Simulation summary

- one Mo atom on free-standing monolayer GaSe with one Se vacancy in the upper face, where it lands from below: r²SCAN+rVV10 (remark: this method missed its lab check) height above the sheet's mid-plane -4.05 Å
- non-crystalline SiO2 carrying 4.1 OH per nm² of surface, O atom (in a molecule with no bond to the surface; bonded to C and Si; accepting an H bond from O; one of 2 alike) of intact adsorbed SiPh(OMe)3, coverage 0.69 per nm²: r²SCAN on r²SCAN+rVV10 geometries (remark: one small patch, and a learned potential made the glass; the surface is metastable, as it has a lower form) Bader charge of O (ground state) -1.39 e, Bader charge of O (with the core hole, counting its charge) -0.79 e, adsorbate's gain of Bader electrons with the core hole (which overstates the charge transfer) 0.07, range of the initial-state O 1s shifts over the like atoms (highest less lowest) 0.07 eV
- cubic diamond (C), F on a lattice site (F(C)), charge -1, spin 1, about C3v symmetry, nucleus: C with 4 C at 1.54 to 1.56 Å, 2.56 Å from the atom with the most spin, mean of 6 alike: DFT-HSE06 principal ¹³C hyperfine value (smallest in size) 3.41 MHz, principal ¹³C hyperfine value (middle in size) 3.63 MHz, principal ¹³C hyperfine value (largest in size) 5.47 MHz, core-polarization part of the isotropic ¹³C hyperfine coupling -0.40 MHz
- the reaction CH2CCHCHCHCHCHCH* → CHCHCHCHCHCHCCH* + H* on Al-terminated θ-CuAl2(001): optB88-vdW//rev-vdW-DF2 (remark: not checked against measurements) reaction energy (each species adsorbed separately) 0.25 eV
- β-Si3N4(0001) terminated with 6.0 NH2/nm² and 6.0 NH/nm², etch step (*N)SiF3 + PF5(g) → *N(PF4) + SiF4(g) (PF5 breaking the last Si-N back bond; once the site has reacted with 2 HF; the site also has a dative bond), 1.50 nm² cell: rev-vdW-DF2//r²SCAN+rVV10 (remark: r2SCAN+rVV10 missed its lab check on barriers; a higher saddle may lie on the way; other bonds change too; the by-product is still bonded; the reference surface relaxed to a lower form) reverse barrier (from the adsorbed products) 1.25 eV
- orthorhombic Pca2_1 HfO2 with Al and Si on 12.5% and 6.25% of the cation sites and compensating V_O on 3.12% of the O sites, stress-free, one quasi-random Hf26Al4Si2O62 cell, single domain, axis 1 the long one and 3 along the polarization as counted from fluorite: DFT (LDA) (remark: not checked against measurements) piezoelectric constant e33 -1.71 C/m², piezoelectric constant e31 0.28 C/m², piezoelectric constant e32 -1.56 C/m², piezoelectric constant e15 -0.06 C/m², piezoelectric constant e24 1.29 C/m²
- stack of HfO2 on Ga-terminated GaAs(001), interface 2, the lower cation-terminated (001) face of GaAs against HfO2: DFT-HSE06 (remark: one small model of the interface; this method missed its lab check) valence band offset (VBM of GaAs less that of amorphous HfO2) 2.20 eV, conduction band offset (CBM of amorphous HfO2 less that of GaAs) 2.11 eV
- ZnO (zinc oxide), Na in an interstitial position (Na(i)), in the growth that favours it most, with chemical potentials relative to the elements of -0.66 eV for Na: r²SCAN with HSE06 band edges (remark: a lower state may be missing; not checked against measurements) formation energy with Fermi level at valence band top (charge +1) -0.76 eV, formation energy with Fermi level in mid gap 0.51 eV
- gas-phase reaction GeH3I → GeH2 + HI: r²SCAN-D4//PBE0-D3(BJ) (remark: not checked against measurements; the saddle lies below the separated products) activation enthalpy at 298 K (one step) 209.1 kJ/mol
- clean Si(001)-2×1, with its top layer of Sb, reaction In (adatom) + Sb (top layer) → In (top layer) + Sb (adatom) (incorporation of an adatom), 2.36 nm² cell: r²SCAN+rVV10 (remark: includes a rearrangement of the surface; its k-points omit Γ, so the gap may be too wide) highest occupied level of the slab (with In as an adatom, relative to vacuum) -4.26 eV, lowest unoccupied level of the slab (with In as an adatom, relative to vacuum) -3.89 eV
- the gas-phase reaction MoOCl3 → MoOCl2 + Cl: r²SCAN+rVV10//PBE0-D3(BJ) reaction enthalpy at 298 K 351.5 kJ/mol
- H-terminated Si(001)-(2×1) under −1.5% in-plane strain, reaction GeH4(g) + H* → GeH3* + H2(g) (exchange with a surface group; the molecule's Ge atom gives one of its own H atoms to the leaving group, and takes the surface's) at a surface Si atom, 2.29 nm² cell: HSE06-D3(BJ)//r²SCAN+rVV10 (remark: not checked against measurements; a lower path may exist) activation barrier (from the adsorbed state) 2.17 eV, transition-state energy (relative to the separated reactants) 1.89 eV, reverse barrier (from the adsorbed products) 2.35 eV, overall barrier (largest rise from any state to a later one, desorption included) 2.17 eV
- InGaZnO4 (amorphous, low density, 5.24 g/cm³), Zn atom (bonded to 4 O; 3.10 Å from the defect) at interstitial H (charge +1; as a hydroxyl; nearest metals Ga at 2.5 Å, Zn at 2.7 Å, In at 2.9 Å, Ga at 3.0 Å and In at 3.0 Å): DFT-r2SCAN (remark: not checked against measurements; a learned potential made the glass; without the cell's charged background, about 0.2 eV higher per unit of positive charge; with the core hole its sign may differ) initial-state Zn 1s binding-energy shift (relative to its element's mean in the defect-free film) 0.14 eV, initial-state Zn 1s binding-energy shift (relative to the same atom without the defect) 0.05 eV
- otherwise hydrogen-terminated 4H-SiC(11-20) surface, band of the Si-H stretch of SiH3 bonded to C (mixed with the Si-H stretch of SiH bonded to three C; the lower in wavenumber of 2 such; 2 modes per cell) at the reacting site after the step SiH4(g) → SiH3* + H* (at two bonded surface atoms (bare Si and bare C)), 1.1 nm² cell: DFT-PBEsol (remark: not checked against measurements; the product may have lower forms; rough, from few k-points) infrared intensity (per cell, summed over both in-plane directions) 540 km/mol
- bare Ru(0001), reaction MoO2Cl2 → MoO2Cl* + Cl* at a full inhibitor layer of butylphosphonic acid (bound by BuPO3H2 → PC4H10O3* + ½ H2; 5.7 per nm²), 1.57 nm² cell, gas at 10 Pa: transition-state theory on optB88-vdW//r²SCAN+rVV10 (remark: not checked against measurements; an inhibitor lifts off the surface, over an unknown barrier; includes a rearrangement of the surface; the adsorbed precursor is ionized, so this holds only at about one per cell; the inhibitors move aside, over an unknown barrier; the product can fall back, so it assumes a further step that takes 1 s; the reference layer relaxed to a lower form; the top may be a constrained point on the way into the layer; with estimated vibrations) log10 of the net rate per site in s⁻¹, ignoring competing reactions (250 °C) -10.7, log10 of the net rate per site in s⁻¹, ignoring competing reactions (400 °C) -11.3, log10 of the net rate per site in s⁻¹, ignoring competing reactions (550 °C) -11.7
- a-InGaZnO (In:Ga:Zn = 1:3:6), Zn atom (bonded to 4 O at 1.90 to 2.01 Å), defect-free, quenched sample 2: LAK on r²SCAN geometries (remark: such values missed their lab check; a learned potential made the glass) quadrupole coupling C_Q of ⁶⁷Zn 18.4 MHz